DFT results

- breakup of surface-bound Ir(CH2CHCH2)(CO)3 into adsorbed Ir(CH2CHCH2)(CO)2 and CO fragments on the (211) face of iridium already carrying 2.2 CH2CHCH2 per square nanometer, A = 1.82 nm²: rev-vdW-DF2 (remark: this method missed its lab check on clean surfaces' barriers; it may split as it lands) transition-state energy relative to the adsorbed reactant 0.24 eV
- the reaction MoCp2Cl2* → MoCp2Cl* + Cl* on Mo(110) precovered with 3.4 C2H5 per nm², 1.75 nm² cell: rev-vdW-DF2 (remark: this method missed its lab check on clean surfaces' barriers; an adsorbed state may be short-lived; it may split as it lands) transition-state energy relative to the adsorbed reactant 0.25 eV
- the reaction Ru(acac)2(CO)2* → Ru(acac)2(CO)* + CO* on Ru(10-11), acac: acetylacetonate: r2SCAN+rVV10//rev-vdW-DF2 (remark: the same calculation in rev-vdW-DF2 missed its lab check) transition-state energy relative to the adsorbed reactant 0.17 eV, apparent activation energy relative to the gas-phase reactant -5.31 eV